Compound & System & Method & Remark & d(O–N) [Å] & Wavenumber of the highest harmonic normal mode of the defect in a frozen host [cm^-1] & net Bader charge of that oxygen atom [e] & net Bader charge of that nitrogen atom [e] \\
\hline
O-site N dopant in low-density a-InGaZnO4 (5.53 g/cc) & charge +1, as N bonded to an O, with O bonded to Zn at 2.04 Å, Ga at 2.11 Å, In at 2.42 Å, and N bonded to Ga at 1.93 Å, Zn at 1.99 Å, In at 2.56 Å & r²SCAN & a learned potential made the glass; the holes would rather be in the valence band & 1.560 & 700 & -0.91 & -0.91 \\
N-doped amorphous In-Zn-O (one N_O, In:Zn = 5:1) & charge +1, as N bonded to an O, with O bonded to In at 2.16 Å, In at 2.29 Å, and N bonded to In at 2.14 Å, In at 2.17 Å, In at 2.22 Å & r²SCAN & a learned potential made the glass & 1.528 & 788 & -0.89 & -0.91 \\
single N-for-O substitution in an amorphous oxide with cation composition In:Ga:Zn = 10:1:1 & charge +1, as N bonded to an O, with O bonded to In at 2.14 Å, In at 2.42 Å, In at 2.54 Å, In at 2.65 Å, and N bonded to In at 2.11 Å, In at 2.23 Å, In at 2.32 Å & r²SCAN & a learned potential made the glass & 1.533 & 732 & -0.90 & -0.88 \\